Calculated properties

Within DFT (PBEsol), monoclinic Li₂TiO₃ (lithium metatitanate) (No. 15) is found to have a relative permittivity ε_r (electronic contribution, averaged over directions) of 5.309 and a static refractive index n(0) averaged over directions of 2.304.
Within DFT (r2SCAN), a (100) slab of tetragonal Ni₂CoSi₆ (No. 139) (7.6 Å thick film) is found to have a DOS within ~0.2 eV of E_F of 0.250 states/eV per atom.